formula; space group; system; method; DOS within ~0.2 eV of EF [states/eV per atom]; spin polarisation near the Fermi level [%]; maximum local spin moment [μ_B]; experiment
Fe4N; Pm-3m; spins ferromagnetic; GGA-PBEsol; 1.210; -36.52; 2.939; Fe4N (γ' antiperovskite, Pm-3m): ordered moment = 2.01 μB (for Fe, face-centre site Fe II)